Simulation summary

gas-phase dissociative electron attachment e⁻ + GeH3(OiPr) → GeH3 + OiPr⁻ / PBE0-D3(BJ)//ωB97X-D3(BJ) (remark: not checked against measurements) / thermochemical threshold energy at 0 K: 1.93 eV
the gas-phase dissociative electron attachment e⁻ + POI2 → PI2 + O⁻ / CCSD(T)//ωB97X-D3(BJ) (remark: not checked against measurements) / thermochemical threshold energy at 0 K: 3.42 eV
gas-phase EI fragmentation GaFCl + e⁻ → [GaCl]⁺ + F + 2e⁻ / r²SCAN-D4//ωB97X-D3(BJ) (remark: not checked against measurements) / thermochemical threshold energy at 0 K: 13.10 eV
gas-phase dissociative ionization e⁻ + InMe2(O2CH) → InMe(O2CH)⁺ + CH3 + 2 e⁻ / PBE0-D3(BJ)//ωB97X-D3(BJ) (remark: not checked against measurements) / thermochemical threshold energy at 0 K: 9.44 eV
dissociative ionization of gaseous ZnI2 into ZnI + I⁺ + 2 e⁻ by electron impact / CCSD(T)//ωB97X-D3(BJ) (remark: not checked against measurements) / thermochemical threshold energy at 0 K: 13.48 eV
gas-phase dissociative electron attachment e⁻ + Sn(allyl)Cl3 → SnCl3 + allyl⁻ / PBE0-D3(BJ)//ωB97X-D3(BJ) (remark: not checked against measurements) / thermochemical threshold energy at 0 K: 1.70 eV
gas-phase dissociative ionization e⁻ + pyrimidine → C4H3N2 (SMILES [c]1cncnc1) + H⁺ + 2 e⁻ / PBE0-D3(BJ)//ωB97X-D3(BJ) / thermochemical threshold energy at 0 K: 18.37 eV
dipolar dissociation (DD) channel e⁻ + SO2F2 → O⁻ + [SOF2]⁺ + e⁻ (gas phase) / B2GP-PLYP-D3(BJ)//ωB97X-D3(BJ) (remark: not checked against measurements) / thermochemical threshold energy at 0 K: 14.90 eV
the gas-phase ion-pair formation e⁻ + ZrF4(PH3) → ZrF4⁻ + PH3⁺ + e⁻ / B2GP-PLYP-D3(BJ)//ωB97X-D3(BJ) (remark: not checked against measurements) / thermochemical threshold energy at 0 K: 9.59 eV
dissociative electron attachment to gas-phase RuF(CO) producing RuF⁻ and CO / PBE0-D3(BJ)//ωB97X-D3(BJ) (remark: not checked against measurements) / thermochemical threshold energy at 0 K: 0.93 eV
gas-phase dissociative electron attachment e⁻ + Re(O)Me → ReO⁻ + CH3 / B2GP-PLYP-D3(BJ)//ωB97X-D3(BJ) (remark: not checked against measurements) / thermochemical threshold energy at 0 K: 1.89 eV
gas-phase ion-pair formation e⁻ + SiMe3(OAc) → SiMe2(OAc)⁺ + CH3⁻ + e⁻ / B2GP-PLYP-D3(BJ)//ωB97X-D3(BJ) (remark: not checked against measurements) / thermochemical threshold energy at 0 K: 9.19 eV
the gas-phase dissociative electron attachment e⁻ + PO(OMe) → PO + OCH3⁻ / CCSD(T)//ωB97X-D3(BJ) (remark: not checked against measurements) / thermochemical threshold energy at 0 K: 2.78 eV
dissociative (e,2e) ionization of gas-phase SiH(OH)2 to OH⁺ and neutral SiH(OH) / PBE0-D3(BJ)//ωB97X-D3(BJ) (remark: not checked against measurements) / thermochemical threshold energy at 0 K: 16.95 eV
dissociative attachment of a free electron to ReF3 (gas phase, products ReF2⁻ and F) / CCSD(T)//ωB97X-D3(BJ) (remark: not checked against measurements) / thermochemical threshold energy at 0 K: 2.57 eV
gas-phase ion-pair formation e⁻ + Si(nBu)F2 → Si(nBu)F⁺ + F⁻ + e⁻ / PBE0-D3(BJ)//ωB97X-D3(BJ) (remark: not checked against measurements) / thermochemical threshold energy at 0 K: 9.74 eV
dissociative ionization of gaseous (SiF3)2O by electron impact to give rearranged SiF3OSiF2⁺, neutral F and 2 outgoing electrons, parent molecule: hexafluorodisiloxane / B2GP-PLYP-D3(BJ)//ωB97X-D3(BJ) (remark: not checked against measurements) / thermochemical threshold energy at 0 K: 15.35 eV
gas-phase dissociative ionization e⁻ + EtCOMe → CH3C(O)CH2⁺ (rearranged) + CH3 + 2 e⁻, parent molecule: 2-butanone / CCSD(T)//ωB97X-D3(BJ) / thermochemical threshold energy at 0 K: 10.31 eV
gas-phase dissociative electron attachment e⁻ + Ta(NtBu) → Ta + NtBu⁻ / CCSD(T)//ωB97X-D3(BJ) (remark: not checked against measurements; an atom's spin-orbit lowering may be too small) / thermochemical threshold energy at 0 K: 5.59 eV
NF2⁺ + NF2 + 2e⁻ channel in electron ionization of gaseous N2F4, parent molecule: tetrafluorohydrazine / PBE0-D3(BJ)//ωB97X-D3(BJ) / thermochemical threshold energy at 0 K: 12.32 eV
gas-phase ion-pair formation e⁻ + Ni(MeCp) → Ni⁺ + MeCp⁻ + e⁻ / CCSD(T)//ωB97X-D3(BJ) (remark: not checked against measurements) / thermochemical threshold energy at 0 K: 9.11 eV
In(SH)⁺ + SH + 2e⁻ channel in electron ionization of gas-phase In(SH)2 / PBE0-D3(BJ)//ωB97X-D3(BJ) (remark: not checked against measurements) / thermochemical threshold energy at 0 K: 9.92 eV
the gas-phase ion-pair formation e⁻ + VO(OH)3 → VO(OH)2⁺ + OH⁻ + e⁻ / CCSD(T)//ωB97X-D3(BJ) (remark: not checked against measurements; some of this molecule's thresholds have a large triples correction) / thermochemical threshold energy at 0 K: 11.12 eV
gas-phase EI fragmentation SiH3I + e⁻ → [SiH2I]⁺ + H + 2e⁻ / ωB97M-V//ωB97X-D3(BJ) (remark: not checked against measurements) / thermochemical threshold energy at 0 K: 11.39 eV
gas-phase DEA pathway from AlH2(CF3) to the fragment anion CF3⁻ and its neutral counterpart AlH2 / r²SCAN-D4//ωB97X-D3(BJ) (remark: not checked against measurements) / thermochemical threshold energy at 0 K: 1.58 eV
the gas-phase dissociative ionization e⁻ + SiMe2F(NHSiMe3) → SiMe2F⁺ + NHSiMe3 + 2 e⁻ / ωB97M-V//ωB97X-D3(BJ) (remark: not checked against measurements) / thermochemical threshold energy at 0 K: 11.82 eV
the gas-phase dissociative ionization e⁻ + WOF4(OMe2) → WOF3(OMe2)⁺ + F + 2 e⁻ / PBE0-D3(BJ)//ωB97X-D3(BJ) (remark: not checked against measurements) / thermochemical threshold energy at 0 K: 12.36 eV
the gas-phase dissociative electron attachment e⁻ + Mg(tBu)Cl → MgCl⁻ + tBu / r²SCAN-D4//ωB97X-D3(BJ) (remark: not checked against measurements) / thermochemical threshold energy at 0 K: 0.29 eV
gas-phase dissociative ionization e⁻ + BMe2(OH) → BMe(OH)⁺ + CH3 + 2 e⁻ / CCSD(T)//ωB97X-D3(BJ) (remark: not checked against measurements) / thermochemical threshold energy at 0 K: 10.60 eV
dissociative attachment of a free electron to CHCl2I (gas phase, products CHClI⁻ and Cl) / CCSD(T)//ωB97X-D3(BJ) (remark: not checked against measurements) / thermochemical threshold energy at 0 K: 1.41 eV
gas-phase DEA pathway from AsH(OH) to the fragment anion OH⁻ and its neutral counterpart AsH / CCSD(T)//ωB97X-D3(BJ) (remark: not checked against measurements) / thermochemical threshold energy at 0 K: 1.45 eV
gas-phase dissociative ionization e⁻ + AlMe(vinyl) → Al(vinyl)⁺ + CH3 + 2 e⁻ / CCSD(T)//ωB97X-D3(BJ) (remark: not checked against measurements) / thermochemical threshold energy at 0 K: 9.73 eV